Computed values

formula; symmetry; case; functional; remark; result
MnHg2Ga2; Fmmm; -3.6% biaxial strain parallel to (001); GGA-PBEsol; not the ground state; "d_max from Hg to its first coordination shell 2.908 Å; strain component in the direction normal to (001) 2.276 %"
RuNiGe2; P21; +1.5% biaxial strain in the (010) plane, other dimensions held; r²SCAN; doubtful: it includes the strain energy of another functional's geometry; total energy per atom referenced to zero strain 17.91 meV per atom